{"formula": "B20 PtAl", "xc": "LAK", "remark": "doubtful: it includes the strain energy of another functional's geometry", "formation energy per atom [eV per atom]": -1.1, "experimental value": "formation enthalpy = -47.95 kcal/mol, or -1.04 eV/atom (298 K)"}
{"formula": "Cr3LaCaO7", "sg": "P2_1", "xc": "PBE+U", "formation energy per atom [eV per atom]": -2.7}
{"formula": "SnAg2Au2Sb", "sg": "Pmm2", "xc": "MACE-MPA-0 (machine-learned potential)", "formation energy per atom [eV per atom]": 0.0}
{"formula": "CrNbCSi", "sg": "R3m", "xc": "vdW-DF2", "remark": "doubtful: it includes the strain energy of another functional's geometry", "formation energy per atom [eV per atom]": 0.0}
{"formula": "Co3MgO4", "sg": "Cm", "xc": "PBE", "formation energy per atom [eV per atom]": -1.2}
{"formula": "TiHf2Pb3O9", "sg": "P4/mmm", "xc": "PBE", "formation energy per atom [eV per atom]": -2.5}
{"formula": "Sn6S5Se", "sg": "P2/m", "xc": "SevenNet-0 (machine-learned potential)", "formation energy per atom [eV per atom]": -0.4}
{"formula": "Mo3WTa4N8", "sg": "C2/m", "xc": "PET-OMat-S (machine-learned potential)", "formation energy per atom [eV per atom]": -0.7}